First-principles data

[DFT (PBEsol)] Pr2BiO2 (space group I4/mmm), (100) surface, 5.9 Å film: degree of spin polarisation around E_F = 94.13 %, maximum site-projected spin moment = 1.855 μB
[r2SCAN meta-GGA] Ti3Pd5 (space group P4/mmm), indium incorporated on the titanium sublattice (InTi) (next to 10 Pd and 4 Ti), 1/12 substitution: substitutional energy = 0.69 eV
[HSE06 hybrid DFT] La2ZrO5 (space group Cmcm), calcium incorporated on the lanthanum sublattice (CaLa), 1/8 substitution: substitutional energy = 3.96 eV
[DFT (PBEsol)] La2PtZn3Ga4 (space group P-4m2), neutral platinum vacancy (VPt), 40-atom cell, chemical potentials of the pure elements: formation enthalpy = 2.21 eV
[DFT-LDA] BaSrZnAl (11-20) (space group R3m), film 6.7 angstroms in thickness (remark: doubtful: it includes the strain energy of another functional's geometry): specific surface energy = 0.63 J m-2
[HSE06 hybrid DFT] Zr6CoSn2 (space group P-62m), neutral Zr vacancy (13-fold site), 27-atom cell, from the pure elements (remark: doubtful: it includes the strain energy of another functional's geometry): formation enthalpy = 2.66 eV
[SOGGA] Ba3Ga4Si2 (space group C2/m), copper incorporated on the silicon sublattice (CuSi), 1/6 substitution: density of states within about 0.4 eV of the Fermi energy = 0.569 states/eV per atom
[TM] ZrVSe4 (space group P2/m), sheet, 1 layer: magnetization M = 0.19 μB/atom
[r2SCAN meta-GGA] PtPd2Ag3 (space group P-3m1), neutral silver on the platinum site (AgPt), supercell size: 36 atoms: density of states within about 0.4 eV of the Fermi energy = 0.552 states/eV per atom
[HSE06 hybrid DFT] RbKCaH4 (space group I4mm), neutral calcium vacancy (VCa), supercell size: 35 atoms: theoretical largest gap near E_F = 1.808 eV, theoretical E_LUMO − E_HOMO = 0.396 eV, M_tot per cell = 2 μB, maximum site-projected spin moment = 0.315 μB
[HSE06 hybrid DFT] Sc2AsSb (space group P6_3/mmc), bismuth incorporated on the antimony sublattice (BiSb), 1/8 substitution (remark: doubtful): density of states within about 0.4 eV of the Fermi energy = 0.139 states/eV per atom
[DFT (PBEsol)] ZrCr2Al4 (space group I4/mmm) (remark: doubtful: the cells may differ in a second way, such as a distortion that only some of them made, so their differences needn't come from the stated change): density of states within about 0.4 eV of the Fermi energy = 0.736 states/eV per atom